Computed values

Task: estimate the r2SCAN meta-GGA result for Zr diffusion along the coincidence interface between Ir (111) and the O-terminated (0001) face of α-quartz SiO2 (13:4 coincidence cell, rotation angle 13.9°, SiO2 strained by -0.4% and -0.4%) (remark: this method missed its lab check; an idealized interface).
Answer: migration barrier of the pair of substitutional Zr and a vacancy on Ir sites (along [-101]) 3.23 eV and migration barrier of the pair of substitutional Zr and a vacancy on Ir sites (along [1-21]) 3.23 eV